Simulation summary

Zn$_{2}$Sn$_{2}$As$_{3}$N (space group C2, #5), face: (1 1 0) by r²SCAN+rVV10, with faces that a learned potential relaxed and DFT didn't → formation energy of a 5 nm nanoparticle from MLIP-relaxed slabs (no DFT relaxation) 0.008 eV/atom
CaSc$_{2}$S$_{4}$ (calcium scandium sulfide) (space group Pnma, #62) by r²SCAN+rVV10, with faces that a learned potential relaxed and DFT didn't → formation energy of a 5 nm nanoparticle from MLIP-relaxed slabs (no DFT relaxation) -2.155 eV/atom